[rev-vdW-DF2] β-phase Si₃N₄ (0001) surface with areal densities of 6.0 NH₂/nm² and 6.0 NH/nm², band of the N-H stretch of hydrogen-bonded NH2 bonded to two Si (the higher in wavenumber of 2 such; one mode per cell) at the reacting site before the step N-MoF5* + N2H4 → N-MoF4(NHNH2)* + HF (earlier: MoF6 binds at N-H and loses F as HF; one surface proton had also moved), 1.5 nm² per periodic cell (remark: such values missed their lab check in r2SCAN+rVV10): wave number (harmonic) = 2880 cm^-1
[r2SCAN+rVV10] hydroxylated α-Al2O3(0001), with 15.3 bridging OH per nm², band of the bend of CH bonded to two C and Hf (mixed with the C-C stretch of CH bonded to two C and Hf; the 4th highest in wavenumber of 8 such; 3 modes per cell) at the reacting site after the step O-H* + Hf(MeCp)2Me(OMe) → O-Hf(MeCp)2(OMe)* + CH4, 1.4 nm² cell (remark: such values missed their lab check in r2SCAN+rVV10; the product may have lower forms): mean harmonic wavenumber weighted by IR intensity = 1073 cm^-1